First-principles data

1. CrHO₂ (No. 9), neutral O vacancy (site 1 of 2), supercell of 32 atoms: DSH computed widest DOS gap near the Fermi level EF 4.842 eV, computed energy gap between occupied and unoccupied states 4.842 eV, total magnetic moment per cell 0.000 μ_B, highest spin moment of any atom 2.642 μ_B [experiment: CrHO2 (phase not stated): optical gap = 3.0 eV (n-type inner layer of passive film on Cr, pH 8.5 buffer, photocurrent spectroscopy)]
2. Hf5MnSb2 (I4/mcm): r²SCAN net magnetization 0.18 μ_B/atom
3. AgCuTeO (P4/nmm): r²SCAN (remark: doubtful) DOS within ~0.2 eV of EF 0.574 states/eV per atom
4. InAuNiSn (C2/m), (010) surface, 10.3 Å film: HSEsol DOS within ~0.2 eV of EF 0.374 states/eV per atom
5. Al₂MgO₄ spinel (No. 227), Ti atom occupying a Mg lattice site, substitution level 1/8: DD-r²SCANH computed widest DOS gap near the Fermi level EF 4.989 eV, computed energy gap between occupied and unoccupied states 4.200 eV, total magnetic moment per cell 2 μ_B, highest spin moment of any atom 1.470 μ_B
6. BCo (No. 63): PBEsol+DMFT largest lasting magnetic moment of any d shell in the paramagnetic regime 0.105 μ_B, max. instantaneous d moment 1.409 μ_B, quasiparticle mass enhancement 1.310
7. N₂TaY (No. 62), Bi atom occupying an Y lattice site, substitution level 1/8: PET-OMAD-S (machine-learned potential) substitution energy 6.16 eV
8. CaMg₁₄Zr (No. 123), neutral O at an interstitial site, supercell of 32 atoms: r²SCAN+rVV10 DOS within ~0.4 eV of EF 0.520 states/eV per atom